| formula | system | theory | remark | result |
|---|---|---|---|---|
| aqueous cleavage of the Si-N bond of SiCl(OH)2-NHSiH3 (a cluster model of nitride with leftover Cl) by water | associative route in pure H₂O, 3 explicit waters in addition to the reactants | ωB97M-V/SMD//B3LYP-D4 | this method missed its lab check; the change with temperature is unreliable; ωB97M-V's Si-N barriers are far below those from measured etch rates | Gibbs free energy of activation ΔG‡ at 80 °C for the greatest climb from the reactants or any previously reached minimum 67.3 kJ mol⁻¹; log10(k_Eyring/s⁻¹) per bond at 80 °C in pure water 2.9; Gibbs free energy of activation ΔG‡ at 160 °C for the greatest climb from the reactants or any previously reached minimum 82.7 kJ mol⁻¹; log10(k_Eyring/s⁻¹) per bond at 160 °C in pure water 3.0 |
| the aqueous cleavage of the Si-O bond of Si(NH2)3-OSiH3 (a cluster model of silicon oxynitride) by H3PO4 | 3 further explicit waters, etchant at 1 mol/L, associative path | ωB97M-V/SMD//B3LYP-D4 | this method missed its lab check; the change with temperature is unreliable; probably overstates the barrier, as another protonated group would leave first | Gibbs energy of activation at 80 °C taken as the largest increase from the reactants or any preceding minimum on or off the reaction path 116.1 kJ mol⁻¹; log10 of the Eyring rate constant per bond (s⁻¹) at 80 °C and 1 M etchant -4.3; Gibbs energy of activation at 160 °C taken as the largest increase from the reactants or any preceding minimum on or off the reaction path 116.9 kJ mol⁻¹; log10 of the Eyring rate constant per bond (s⁻¹) at 160 °C and 1 M etchant -1.1 |
| Ge–O bond cleavage in Ge(OH)₃-OGe(OH)₃ (a cluster model of GeO₂) by H₂O₂ in aqueous solution with the reagent's O–O bond left intact | associative attack at 1 molar etchant, with 3 more water molecules included explicitly | ωB97M-V/SMD//B3LYP-D4 | this method missed its lab check; the change with temperature is unreliable | Gibbs free energy of activation ΔG‡ at 80 °C for the greatest climb from the reactants or any previously reached minimum 60.4 kJ mol⁻¹; log10 of the Eyring rate constant per bond (s⁻¹) at 80 °C and 1 M etchant 3.9 |
| Si–H bond-breaking reaction of Si(GeH₃)F₂–H, a cluster model for SiGe, with HF₂⁻(aq) | associative attack at 1 molar etchant, with 3 more water molecules included explicitly | ωB97M-V/SMD//B3LYP-D4 | this method missed its lab check; the change with temperature is unreliable | Gibbs free energy of activation ΔG‡ at 80 °C for the greatest climb from the reactants or any previously reached minimum 36.6 kJ mol⁻¹; log10 of the Eyring rate constant per bond (s⁻¹) at 80 °C and 1 M etchant 7.5 |
| the aqueous cleavage of the Si-N bond of Si(NH2)3-N(CH3)SiH3 (a cluster model of SiCN) by HF2⁻ | 3 further explicit waters, etchant at 1 mol/L, associative path | ωB97M-V/SMD//B3LYP-D4 | this method missed its lab check; the change with temperature is unreliable; probably overstates the barrier, as another protonated group would leave first; ωB97M-V's Si-N barriers are far below those from measured etch rates | Gibbs free energy of activation ΔG‡ at 80 °C for the greatest climb from the reactants or any previously reached minimum 63.0 kJ mol⁻¹; log10 of the Eyring rate constant per bond (s⁻¹) at 80 °C and 1 M etchant 3.6 |
| Si-N cleavage reaction in silicon nitride wet etching by aqueous HF₂⁻ (model cluster Si(NHSiH₃)₂(NH₂)-NH₂) | associative attack at 1 molar etchant, with 3 more water molecules included explicitly | ωB97M-V/SMD//B3LYP-D4 | this method missed its lab check; the change with temperature is unreliable; ωB97M-V's Si-N barriers are far below those from measured etch rates | Gibbs free energy of activation ΔG‡ at 80 °C for the greatest climb from the reactants or any previously reached minimum 43.7 kJ mol⁻¹; log10 of the Eyring rate constant per bond (s⁻¹) at 80 °C and 1 M etchant 6.4 |
| silicon–carbon bond scission by the HF₂⁻ ion in water for SiC or SiCO modeled as the cluster Si(OH)₃-CH(SiH₃)₂ | associative attack at 1 molar etchant, with 3 more water molecules included explicitly | ωB97M-V/SMD//B3LYP-D4 | this method missed its lab check; the change with temperature is unreliable | Gibbs free energy of activation ΔG‡ at 80 °C for the greatest climb from the reactants or any previously reached minimum 129.1 kJ mol⁻¹; log10 of the Eyring rate constant per bond (s⁻¹) at 80 °C and 1 M etchant -6.2 |
| Si(CH₃)(OH)₂–OH + HF·H₃O⁺ (aqueous Si–O cleavage, low-k OSG cluster model) | associative reaction path, 1 M etchant as a preformed complex, 3 added explicit waters | ωB97M-V/SMD//B3LYP-D4 | this method missed its lab check; the change with temperature is unreliable | Gibbs free energy of activation ΔG‡ at 80 °C for the greatest climb from the reactants or any previously reached minimum 76.2 kJ mol⁻¹; log10 of the per-bond transition state theory rate in s⁻¹ at 80 °C with 1 M preformed etchant complex 1.6 |
| the aqueous cleavage of the Si-Cl bond of Si(OH)3-Cl by water | 3 further explicit waters, in pure water, associative path | ωB97M-V/SMD//B3LYP-D4 | this method missed its lab check; the change with temperature is unreliable | Gibbs free energy of activation ΔG‡ at 80 °C for the greatest climb from the reactants or any previously reached minimum 48.3 kJ mol⁻¹; log10(k_Eyring/s⁻¹) per bond at 80 °C in pure water 5.7; Gibbs free energy of activation ΔG‡ at 160 °C for the greatest climb from the reactants or any previously reached minimum 61.7 kJ mol⁻¹; log10(k_Eyring/s⁻¹) per bond at 160 °C in pure water 5.5 |
| Ga-N bond breaking by acid hydrolysis (H₃O⁺, aqueous) in the GaCl₂(H₂O)-NH₂ cluster model of GaN | hydrolysis reaction, 3 additional explicit waters, etchant concentration 1 mol/L | ωB97M-V/SMD//B3LYP-D4 | this method missed its lab check; the change with temperature is unreliable; the metal has fewer neighbors than in many solids, so may react far more easily than its film; the metal may hold too few waters; ωB97M-V's barriers on metals are below measured ones | Gibbs free energy of activation ΔG‡ at 80 °C for the greatest climb from the reactants or any previously reached minimum 67.7 kJ mol⁻¹; log10 of the Eyring rate constant per bond (s⁻¹) at 80 °C and 1 M etchant 2.9; Gibbs free energy of activation ΔG‡ at 160 °C for the greatest climb from the reactants or any previously reached minimum 82.6 kJ mol⁻¹; log10 of the Eyring rate constant per bond (s⁻¹) at 160 °C and 1 M etchant 3.0 |
| the aqueous cleavage of the Si-O bond of Si(CH3)3-OSiH3 (a cluster model of a low-k organosilicate) by HF with HCl | 3 further explicit waters, etchant at 1 mol/L, its parts already together, direct path with no adduct | ωB97M-V/SMD//B3LYP-D4 | this method missed its lab check; the change with temperature is unreliable | Gibbs free energy of activation ΔG‡ at 80 °C for the greatest climb from the reactants or any previously reached minimum 89.5 kJ mol⁻¹; log10 of the per-bond transition state theory rate in s⁻¹ at 80 °C with 1 M preformed etchant complex -0.4 |
| Si–N bond-breaking reaction between HF and SiF₂-NH in the Si3N4 model ring SiF₂NH(SiH₂NH)₂ under aqueous conditions | associative attack at 1 molar etchant, with 3 more water molecules included explicitly | ωB97M-V/SMD//B3LYP-D4 | this method missed its lab check; the change with temperature is unreliable; ωB97M-V's Si-N barriers are far below those from measured etch rates | Gibbs free energy of activation ΔG‡ at 80 °C for the greatest climb from the reactants or any previously reached minimum 59.6 kJ mol⁻¹; log10 of the Eyring rate constant per bond (s⁻¹) at 80 °C and 1 M etchant 4.0 |
| attack of HCl(aq) that breaks the Si–N bond of Si(NH₂)₂(OH)-NHSiH₃ (a cluster representing silicon nitride) | associative reaction path, 1 M etchant as a preformed complex, 3 added explicit waters | ωB97M-V/SMD//B3LYP-D4 | this method missed its lab check; the change with temperature is unreliable; probably overstates the barrier, as another protonated group would leave first; ωB97M-V's Si-N barriers are far below those from measured etch rates | Gibbs free energy of activation ΔG‡ at 80 °C for the greatest climb from the reactants or any previously reached minimum 104.6 kJ mol⁻¹; log10 of the per-bond transition state theory rate in s⁻¹ at 80 °C with 1 M preformed etchant complex -2.6 |
| the aqueous cleavage of the Ge-Si bond of GeH(OH)2-SiH3 (a cluster model of SiGe) by OH⁻ | 3 further explicit waters, etchant at 1 mol/L, associative path | ωB97M-V/SMD//B3LYP-D4 | this method missed its lab check; the change with temperature is unreliable; ωB97M-V's barriers for Ge and SiGe are far above those from measured etch rates | Gibbs free energy of activation ΔG‡ at 80 °C for the greatest climb from the reactants or any previously reached minimum 89.8 kJ mol⁻¹; log10 of the Eyring rate constant per bond (s⁻¹) at 80 °C and 1 M etchant -0.4 |
| the aqueous cleavage of the Si-O bond of Si(C(CH3)3)(OH)2-OSiH3 (a cluster model of a low-k film or a silane's monolayer) by F⁻ | 3 further explicit waters, etchant at 1 mol/L, associative path | ωB97M-V/SMD//B3LYP-D4 | this method missed its lab check; the change with temperature is unreliable | Gibbs free energy of activation ΔG‡ at 80 °C for the greatest climb from the reactants or any previously reached minimum 95.9 kJ mol⁻¹; log10 of the Eyring rate constant per bond (s⁻¹) at 80 °C and 1 M etchant -1.3 |
| Si-Si bond cleavage in Si(SiH₃)(OH)F-SiH₃ (a cluster model of silicon) by OH⁻ in aqueous solution | associative attack at 1 molar etchant, with 3 more water molecules included explicitly | ωB97M-V/SMD//B3LYP-D4 | this method missed its lab check; the change with temperature is unreliable | Gibbs free energy of activation ΔG‡ at 80 °C for the greatest climb from the reactants or any previously reached minimum 44.8 kJ mol⁻¹; log10 of the Eyring rate constant per bond (s⁻¹) at 80 °C and 1 M etchant 6.2 |
| breaking of the Si-O bond of Si(OH)₂-O by HF under aqueous conditions in strained SiO₂ modeled as the cyclic cluster Si(OH)₂O(SiH₂O)₂ | associative attack at 1 molar etchant, with 3 more water molecules included explicitly | ωB97M-V/SMD//B3LYP-D4 | this method missed its lab check; the change with temperature is unreliable | Gibbs free energy of activation ΔG‡ at 80 °C for the greatest climb from the reactants or any previously reached minimum 63.4 kJ mol⁻¹; log10 of the Eyring rate constant per bond (s⁻¹) at 80 °C and 1 M etchant 3.5 |
| the aqueous cleavage of the Si-N bond of SiF3-NHSiH3 (a cluster model of silicon nitride) by water (helped by NH4⁺) | 3 further explicit waters, etchant at 1 mol/L, associative path | ωB97M-V/SMD//B3LYP-D4 | this method missed its lab check; the change with temperature is unreliable; ωB97M-V's Si-N barriers are far below those from measured etch rates | Gibbs free energy of activation ΔG‡ at 80 °C for the greatest climb from the reactants or any previously reached minimum 41.7 kJ mol⁻¹; log10 of the Eyring rate constant per bond (s⁻¹) at 80 °C and 1 M etchant 6.7 |
| aqueous Si(NH₂)₃-CH₂SiH₃ + OH⁻ reaction (Si–C cleavage, SiCN cluster model) | associative attack at 1 molar etchant, with 3 more water molecules included explicitly | ωB97M-V/SMD//B3LYP-D4 | this method missed its lab check; the change with temperature is unreliable | Gibbs free energy of activation ΔG‡ at 80 °C for the greatest climb from the reactants or any previously reached minimum 116.4 kJ mol⁻¹; log10 of the Eyring rate constant per bond (s⁻¹) at 80 °C and 1 M etchant -4.4 |
| the aqueous cleavage of the Si-O bond of Si(OH)2F-OSiH3 (a cluster model of SiO2) by water (helped by H2SO4) | 3 further explicit waters, etchant at 1 mol/L, its parts already together, associative path | ωB97M-V/SMD//B3LYP-D4 | this method missed its lab check; the change with temperature is unreliable | Gibbs free energy of activation ΔG‡ at 80 °C for the greatest climb from the reactants or any previously reached minimum 75.3 kJ mol⁻¹; log10 of the per-bond transition state theory rate in s⁻¹ at 80 °C with 1 M preformed etchant complex 1.7; Gibbs free energy of activation ΔG‡ at 160 °C for the greatest climb from the reactants or any previously reached minimum 92.3 kJ mol⁻¹; log10 of the per-bond transition state theory rate in s⁻¹ at 160 °C with 1 M preformed etchant complex 1.8 |
| OH⁻-induced rupture of the Si–Cl bond of SiCl₃-Cl in aqueous media | associative attack at 1 molar etchant, with 3 more water molecules included explicitly | ωB97M-V/SMD//B3LYP-D4 | this method missed its lab check; the change with temperature is unreliable | Gibbs free energy of activation ΔG‡ at 80 °C for the greatest climb from the reactants or any previously reached minimum 61.1 kJ mol⁻¹; log10 of the Eyring rate constant per bond (s⁻¹) at 80 °C and 1 M etchant 3.8 |
| rupture of the Si–N linkage of Si(NH₂)₃–NHSi(NH₂)₃ (a molecular model of silicon nitride) on reaction with the F⁻ ion in water | associative attack at 1 molar etchant, with 3 more water molecules included explicitly | ωB97M-V/SMD//B3LYP-D4 | this method missed its lab check; the change with temperature is unreliable; ωB97M-V's Si-N barriers are far below those from measured etch rates | Gibbs free energy of activation ΔG‡ at 80 °C for the greatest climb from the reactants or any previously reached minimum 91.1 kJ mol⁻¹; log10 of the Eyring rate constant per bond (s⁻¹) at 80 °C and 1 M etchant -0.6 |
| Sn(OH)₃-NHSn(OH)₃ + HF₂⁻ reaction in water (Sn–N cleavage, cluster model of an oxidized Sn nitride surface) | extra explicit waters: 3, etchant: 1 M, path: new group binds to the metal first | ωB97M-V/SMD//B3LYP-D4 | this method missed its lab check; the change with temperature is unreliable; the metal has fewer neighbors than in many solids, so may react far more easily than its film; the metal may hold too few waters; ωB97M-V's barriers on metals are below measured ones; forms with a further bridge, which can be much lower, were left out | Gibbs free energy of activation ΔG‡ at 80 °C for the greatest climb from the reactants or any previously reached minimum 57.9 kJ mol⁻¹; log10 of the Eyring rate constant per bond (s⁻¹) at 80 °C and 1 M etchant 4.3 |
| aqueous cleavage of the Si-O bond of Si(OSi(OH)3)2F-OSi(OH)3 (a cluster model of SiO2) by F⁻ | associative attack at 1 molar etchant, with 3 more water molecules included explicitly | ωB97M-V/SMD//B3LYP-D4 | this method missed its lab check; the change with temperature is unreliable | Gibbs free energy of activation ΔG‡ at 80 °C for the greatest climb from the reactants or any previously reached minimum 68.2 kJ mol⁻¹; log10 of the Eyring rate constant per bond (s⁻¹) at 80 °C and 1 M etchant 2.8 |
| the aqueous cleavage of the Ge-H bond of GeH(GeH3)F-H (a cluster model of germanium) by HF2⁻ | 3 further explicit waters, etchant at 1 mol/L, direct path with no adduct | ωB97M-V/SMD//B3LYP-D4 | this method missed its lab check; the change with temperature is unreliable; ωB97M-V's barriers for Ge and SiGe are far above those from measured etch rates | Gibbs free energy of activation ΔG‡ at 80 °C for the greatest climb from the reactants or any previously reached minimum 130.6 kJ mol⁻¹; log10 of the Eyring rate constant per bond (s⁻¹) at 80 °C and 1 M etchant -6.5 |
| combined attack of HF and H₃O⁺ on an In(OH)F(H₂O)-OIn(OH)₂(H₂O) cluster representing In₂O₃ with In–O bond rupture in aqueous medium | 3 additional explicit water molecules, 1 M preassociated etchant, incoming ligand binds to the metal first | ωB97M-V/SMD//B3LYP-D4 | this method missed its lab check; the change with temperature is unreliable; the metal has fewer neighbors than in many solids, so may react far more easily than its film; the metal may hold too few waters; ωB97M-V's barriers on metals are below measured ones; forms with a further bridge, which can be much lower, were left out | Gibbs free energy of activation ΔG‡ at 80 °C for the greatest climb from the reactants or any previously reached minimum 49.4 kJ mol⁻¹; log10 of the per-bond transition state theory rate in s⁻¹ at 80 °C with 1 M preformed etchant complex 5.6 |
| aqueous cleavage of the Ge-H bond of GeH(GeH3)2-H (a cluster model of germanium) by HF with HCl | explicit solvation by 3 extra waters, 1 molar etchant in preassociated form, direct channel, not via an adduct | ωB97M-V/SMD//B3LYP-D4 | this method missed its lab check; the change with temperature is unreliable; ωB97M-V's barriers for Ge and SiGe are far above those from measured etch rates | Gibbs free energy of activation ΔG‡ at 80 °C for the greatest climb from the reactants or any previously reached minimum 129.6 kJ mol⁻¹; log10 of the per-bond transition state theory rate in s⁻¹ at 80 °C with 1 M preformed etchant complex -6.3 |
| rupture of the Si–N linkage of Si(OH)₃–N(SiH₃)₂ (a molecular model of silicon nitride) by HF and H₃O⁺ acting together in water | associative reaction path, 1 M etchant as a preformed complex, 3 added explicit waters | ωB97M-V/SMD//B3LYP-D4 | this method missed its lab check; the change with temperature is unreliable; ωB97M-V's Si-N barriers are far below those from measured etch rates | Gibbs free energy of activation ΔG‡ at 80 °C for the greatest climb from the reactants or any previously reached minimum 64.0 kJ mol⁻¹; log10 of the per-bond transition state theory rate in s⁻¹ at 80 °C with 1 M preformed etchant complex 3.4 |
| the aqueous cleavage of the Si-O bond of Si-OH at a corner of the cube Si8O12, whose other corners bear H (a cluster model of SiO2) by HF2⁻ | 3 further explicit waters, etchant at 1 mol/L, associative path | ωB97M-V/SMD//B3LYP-D4 | this method missed its lab check; the change with temperature is unreliable | Gibbs free energy of activation ΔG‡ at 80 °C for the greatest climb from the reactants or any previously reached minimum 64.9 kJ mol⁻¹; log10 of the Eyring rate constant per bond (s⁻¹) at 80 °C and 1 M etchant 3.3 |
| the aqueous cleavage of the Ge-Si bond of Ge(OSiH3)(SiH3)2-SiH3 (a cluster model of SiGe under its native oxide) by HF | 3 further explicit waters, etchant at 1 mol/L, direct path with no adduct | ωB97M-V/SMD//B3LYP-D4 | this method missed its lab check; the change with temperature is unreliable; ωB97M-V's barriers for Ge and SiGe are far above those from measured etch rates | Gibbs free energy of activation ΔG‡ at 80 °C for the greatest climb from the reactants or any previously reached minimum 162.9 kJ mol⁻¹; log10 of the Eyring rate constant per bond (s⁻¹) at 80 °C and 1 M etchant -11.2 |
| OH⁻-induced rupture of the Si–Br bond of SiH₃-Br in aqueous media | adduct-free direct pathway, 1 M etchant, 3 added explicit waters | ωB97M-V/SMD//B3LYP-D4 | this method missed its lab check; the change with temperature is unreliable; rough, as its top isn't a saddle | Gibbs free energy of activation ΔG‡ at 80 °C for the greatest climb from the reactants or any previously reached minimum 37.7 kJ mol⁻¹; log10 of the Eyring rate constant per bond (s⁻¹) at 80 °C and 1 M etchant 7.3 |
| Si–O bond cleavage by aqueous OH⁻ in the low-k organosilicate cluster model Si(CH₃)₂F-OSiH₃ | associative attack at 1 molar etchant, with 3 more water molecules included explicitly | ωB97M-V/SMD//B3LYP-D4 | this method missed its lab check; the change with temperature is unreliable | Gibbs free energy of activation ΔG‡ at 80 °C for the greatest climb from the reactants or any previously reached minimum 59.8 kJ mol⁻¹; log10 of the Eyring rate constant per bond (s⁻¹) at 80 °C and 1 M etchant 4.0 |